formula  system  method  result
post-reaction complex of the gas-phase protolysis Hf(CH$_3$O)$_3$I + HI → Hf(CH$_3$O)$_2$I$_2$ + CH$_3$OH  singlet  ωB97X-D3(BJ)  hafnium–oxygen distance for the bond that the reaction cleaves 2.31 angstrom; Hf-O Mayer bond order (bond broken by the reaction) 0.33; hydrogen–iodine distance for the bond that the reaction cleaves 2.80 angstrom; H-I Mayer bond order (bond broken by the reaction) 0.04; r(Hf–I) for the bond made in the reaction 2.77 angstrom; Mayer bond order of the Hf–I bond formed in the reaction 0.84
the second intermediate in the aqueous cleavage of the Hf-O bond of Hf(OH)F2-OHf(OH)3 (a cluster model of HfO2) by H2O2 (keeping its O-O bond)  3 further explicit waters, etchant at 1 mol/L, a path on which the metal first binds the new group; at this point: with the bond whole and a new group other than water on the metal  B3LYP-D4/C-PCM  d(Hf–O) for the bond to the leaving group 2.177 angstrom
second transition state for cleavage of the Hf–O bond in the HfO$_2$ cluster model Hf(OH)$_3$-OHf(OH)$_3$ by H$_2$PO$_4$⁻ in water  3 further explicit waters, etchant at 1 mol/L, a path on which the metal first binds the new group; at this point: Hf-O breaks and H transfer  B3LYP-D4/C-PCM  d(Hf–O) for the bond to the leaving group 2.773 angstrom; magnitude of the unstable-mode frequency 145 1/cm